First-principles data

[r2SCAN ΔSCF on r2SCAN+rVV10 geometries] hydroxylated monoclinic ZrO2 (-111) facet with 4.5 μ-OH groups per nm², surface Zr atom (bonded to 6 O, and to O of the adsorbate; 1.6 Å below the adsorbate-free surface's top heavy atom) beside intact adsorbed CO2, coverage 0.75 per nm² (remark: its lab check passed, but had no case like this; a bond of the surface opens; less sure for a transition metal in a compound): zirconium 3d5/2 core-electron binding energy shift (ΔCEBE) from the same level in the substrate = 0.08 eV, initial-state term of ΔEB(Zr 3d5/2) relative to the substrate line = -0.07 eV, final-state relaxation term in BE(Zr 3d5/2) − BE(substrate Zr 3d5/2) = 0.15 eV